We ran r²SCAN+rVV10 on polar orthorhombic (Pca21) HfO$_{2}$ with Fe on 6.25% of the cation sites and compensating vacancies on 1.56% of the O sites (unstressed, disorder represented by a single Hf$_{30}$Fe$_{2}$O$_{63}$ quasirandom cell) (remark: not checked against measurements) and found that its Hill-averaged bulk modulus is 206 GPa and its Hill shear modulus, G$_{H}$ is 108 GPa.